Computed values

Within ωB97M-V//r2SCAN+rVV10, the reaction O-Mn(C5H5)* + H2O + H2O → O-Mn(OH)* + CpH + H2O (co-reactant's ligand exchange; following O-H* + MnCp2 → O-Mn(C5H5)* + CpH; the grafted Mn is bonded to one O and one OH of the surface) on α-cristobalite SiO2(101) with 4.9 single silanols per nm² (1.63 nm² cell) (remark: not checked against measurements; the reference surface isn't in its lowest form; the reference surface relaxed to a lower form) is found to have a coadsorption energy Eco-ads of both molecules before they react, negative if bound of -1.67 eV.